Simulation summary

Co3Pt (100) (I4/mmm), 3.6 Å film by r2SCAN+SOC -> N(E) within ~0.2 eV of EF 0.641 states/eV per atom, maximum site-projected spin moment 2.060 μ_B, highest atom-resolved orbital moment mL in absolute value 0.144 μ_B
CoCu3 (11-20) (P-6m2), 6.2 Å film by r2SCAN meta-GGA -> N(E) within ~0.2 eV of EF 0.460 states/eV per atom, spin polarisation of the electronic states near the Fermi level -29.31 %, maximum site-projected spin moment 2.083 μ_B
CuGe (P63/mmc) by DFT-LDA -> N(E) within ~0.2 eV of EF 0.336 states/eV per atom, average Fermi velocity 11.05 10⁵ m/s
Sc2FeC2 (C2/m), (001) surface, 10.8 Å film by DFT (PBEsol) -> N(E) within ~0.2 eV of EF 0.800 states/eV per atom, spin polarisation of the electronic states near the Fermi level -2.66 %, maximum site-projected spin moment 0.565 μ_B
ScRhCoIn (110) (F-43m), 11.0 Å film by r2SCAN meta-GGA (remark: doubtful) -> N(E) within ~0.2 eV of EF 0.606 states/eV per atom
Mg2NiCu (Fm-3m), (110) surface, 8.7 Å film by HSE06 hybrid DFT -> N(E) within ~0.2 eV of EF 0.349 states/eV per atom
NbV4W5 (P4/mmm), (110) surface, 8.7 Å film by HSE06 hybrid DFT -> N(E) within ~0.2 eV of EF 0.609 states/eV per atom
Ni3Ge2 (R-3m), (0001) surface, 12.2 Å film by DFT (PBEsol) -> N(E) within ~0.2 eV of EF 0.615 states/eV per atom
Fe5AlSi4 (P4/mmm) by BEEF-vdW -> N(E) within ~0.2 eV of EF 0.296 states/eV per atom
titanium (Ti) (R-3m), (11-20) surface, 7.2 Å film by HSE12s -> N(E) within ~0.2 eV of EF 0.573 states/eV per atom
Ba2IrO3 (100) (Immm), 7.7 Å film by r2SCAN meta-GGA -> N(E) within ~0.2 eV of EF 0.803 states/eV per atom
ReAl12 (001) (Im-3), 3.7 Å film by DFT (PBEsol) -> N(E) within ~0.2 eV of EF 0.576 states/eV per atom
Ti5VGa6 (001) (Immm), 11.7 Å film by r2SCAN meta-GGA -> N(E) within ~0.2 eV of EF 0.687 states/eV per atom
AgMnSe2 (11-20) (P-3m1), 7.5 Å film by r2SCAN+rVV10 -> N(E) within ~0.2 eV of EF 0.522 states/eV per atom, spin polarisation of the electronic states near the Fermi level 99.91 %, maximum site-projected spin moment 4.141 μ_B
LaYGa2Al2 (P-3m1) by DFT (PBEsol) -> N(E) within ~0.2 eV of EF 0.677 states/eV per atom, G_VRH 50.02 GPa, polycrystalline Young's modulus (Hill) 121.3 GPa, C11 168.6 GPa, C12 40.82 GPa, C13 49.15 GPa
MnHgSe2 (11-20) (R-3m), 5.0 Å film by DFT (PBEsol) -> N(E) within ~0.2 eV of EF 0.253 states/eV per atom, spin polarisation of the electronic states near the Fermi level 57.12 %, maximum site-projected spin moment 2.919 μ_B
In3AlSb4 (C2/m), (100) surface, 14.0 Å film by DFT-LDA (remark: doubtful) -> N(E) within ~0.2 eV of EF 0.417 states/eV per atom
MoReS2Se2 (Pm) by DFT-LDA -> N(E) within ~0.2 eV of EF 0.495 states/eV per atom
BaCu2Al, (10-10) film, about 7 Å thick (on the ordered crystal's own axes), with Co for the outermost Cu by DFT (PBEsol) (remark: doubtful) -> N(E) within ~0.2 eV of EF 0.840 states/eV per atom
YZrCu2Ga2 (P-6m2) by optB88-vdW -> N(E) within ~0.2 eV of EF 0.791 states/eV per atom
Mn4AlC2As (11-20) (P-6m2), 7.3 Å film by HSE06 hybrid DFT -> N(E) within ~0.2 eV of EF 0.307 states/eV per atom, spin polarisation of the electronic states near the Fermi level 12.52 %, maximum site-projected spin moment 3.123 μ_B
SrRuPF (100) (P4/nmm), 10.0 Å film by HSE06 hybrid DFT -> N(E) within ~0.2 eV of EF 0.119 states/eV per atom
MgCe2Cu2 (100) (P4/mbm), 3.9 Å film by r2SCAN+SOC -> N(E) within ~0.2 eV of EF 1.098 states/eV per atom, maximum site-projected spin moment 1.084 μ_B, highest atom-resolved orbital moment mL in absolute value 0.223 μ_B
Y4ZnGa3 (100) (Imm2), 7.9 Å film by DFT (PBEsol) -> N(E) within ~0.2 eV of EF 0.883 states/eV per atom